Computed values

Task: estimate the r2SCAN meta-GGA result for ScZrAu2Zn2 (space group P-3m1).
Answer: hydrostatic bulk modulus 102 GPa

Task: estimate the r2SCAN meta-GGA result for BaTb2ZnO5 (space group Pnma).
Answer: hydrostatic bulk modulus 139 GPa

Task: estimate the r2SCAN+rVV10 result for CsPbBrCl2 (space group P4/mbm).
Answer: hydrostatic bulk modulus 23.9 GPa

Q: What does r2SCAN meta-GGA give for Zn2GeS4 (space group I-42m)?
A: The hydrostatic bulk modulus is 47.1 GPa.

Task: estimate the r2SCAN+rVV10 result for CdIn4Sb4Se (space group R3m).
Answer: hydrostatic bulk modulus 46.3 GPa

Task: estimate the r2SCAN meta-GGA result for BaGa2O4 (space group Cmc21).
Answer: hydrostatic bulk modulus 77.3 GPa

Q: What does r2SCAN meta-GGA give for YFeSi2 (space group P21/m)?
A: The hydrostatic bulk modulus is 112 GPa.

Task: estimate the r2SCAN meta-GGA result for Y2Cu2Zn (space group Immm).
Answer: hydrostatic bulk modulus 77.9 GPa

Task: estimate the r2SCAN meta-GGA result for NZP-type SrTi4(PO4)6.
Answer: hydrostatic bulk modulus 63.2 GPa

Q: What does r2SCAN+rVV10 give for Zn2Sn2SbP3 (space group C2)?
A: The hydrostatic bulk modulus is 67.9 GPa.

Task: estimate the r2SCAN meta-GGA result for La2NiRh4P3 (space group P-4m2).
Answer: hydrostatic bulk modulus 161 GPa

Task: estimate the r2SCAN meta-GGA result for silver sulfide (Ag2S) (space group Cmcm).
Answer: hydrostatic bulk modulus 24.6 GPa

Task: estimate the r2SCAN meta-GGA result for Cs2LiNd(BO3)2 (space group Pbcm).
Answer: hydrostatic bulk modulus 57.8 GPa

Q: What does r2SCAN meta-GGA give for La2Rh2AsPO2 (space group P4mm)?
A: The hydrostatic bulk modulus is 100 GPa.

Task: estimate the r2SCAN meta-GGA result for ZrGaAl6 (space group Cmmm).
Answer: hydrostatic bulk modulus 91.7 GPa

Task: estimate the r2SCAN meta-GGA result for CaLa3Ir (space group P-1).
Answer: hydrostatic bulk modulus 20.7 GPa

Q: What does r2SCAN meta-GGA give for distrontium rhodate (Sr2RhO4) (space group I4/mmm)?
A: The hydrostatic bulk modulus is 140 GPa.

Task: estimate the r2SCAN meta-GGA result for YNbN2 (space group P63/mmc).
Answer: hydrostatic bulk modulus 245 GPa

Q: What does r2SCAN meta-GGA give for La8Ge5Te (space group I-4)?
A: The hydrostatic bulk modulus is 49.8 GPa.

Task: estimate the r2SCAN+rVV10 result for SrSbTe2F (space group P4/nmm).
Answer: hydrostatic bulk modulus 43.1 GPa

Task: estimate the r2SCAN meta-GGA result for CuHgSeCl (space group Pbam).
Answer: hydrostatic bulk modulus 34.5 GPa

Q: What does r2SCAN+rVV10 give for Bi3ScSe6 (space group P21/m)?
A: The hydrostatic bulk modulus is 39.2 GPa.

Q: What does r2SCAN meta-GGA give for Pd8Se (space group P-62m)?
A: The hydrostatic bulk modulus is 161 GPa.

Task: estimate the r2SCAN meta-GGA result for Ti5AuIn4 (space group P4/mmm).
Answer: hydrostatic bulk modulus 105 GPa

Task: estimate the r2SCAN meta-GGA result for Sr6CaZr(BO3)6 (space group R-3).
Answer: hydrostatic bulk modulus 65.1 GPa

Q: What does r2SCAN+rVV10 give for Y6PtTe3Se2 (space group C2/m)?
A: The hydrostatic bulk modulus is 67.6 GPa.

Q: What does r2SCAN meta-GGA give for Zn2B2O5 (space group P-1)?
A: The hydrostatic bulk modulus is 119 GPa.

Q: What does r2SCAN meta-GGA give for Fe3PtO (space group Pm-3m)?
A: The hydrostatic bulk modulus is 148 GPa.

Q: What does r2SCAN meta-GGA give for BaRhPtSn2 (space group P4/nmm)?
A: The hydrostatic bulk modulus is 86.8 GPa.

Q: What does r2SCAN+rVV10 give for GaH2P3O10·2H2O (space group P2/c)?
A: The hydrostatic bulk modulus is 32.0 GPa.

Q: What does r2SCAN+rVV10 give for TlPaS3 (space group R-3)?
A: The hydrostatic bulk modulus is 23.0 GPa.

Q: What does r2SCAN meta-GGA give for spinel NiRh2S4?
A: The hydrostatic bulk modulus is 98.9 GPa.